DFT results

- monoclinic RbInP (#12): optB88-vdW directionally averaged hole effective mass (harmonic mean) 0.501 m₀